DFT results

According to PBEsol, CuZnScSe3 [Cm] has an E_form of -0.81 eV per atom.
According to BEEF-vdW, In7As3Bi4 [No. 160] (remark: doubtful: it includes the strain energy of another functional's geometry) has an E_form of -0.02 eV per atom.